[LAK on r2SCAN geometries] amorphous InGaZnO4 (cooled at 270 K/ps), Zn atom (bonded to 4 O at 1.91 to 2.11 Å), defect-free, quenched sample 4 (remark: such values missed their lab check; a learned potential made the glass): quadrupole coupling C_Q of ⁶⁷Zn = -25.7 MHz
[r2SCAN meta-GGA] amorphous In-Ga-Zn-O (In:Ga:Zn = 1:3:2), Zn atom (bonded to 4 O; 2.69 Å from the defect) at interstitial H (charge +1; as a hydroxyl; nearest metals Ga at 2.5 Å, Zn at 2.6 Å, Zn at 2.6 Å, Zn at 2.7 Å and Zn at 2.7 Å) (remark: such values missed their lab check; a learned potential made the glass): quadrupole coupling C_Q of ⁶⁷Zn = -12.3 MHz, field-gradient asymmetry η = 0.23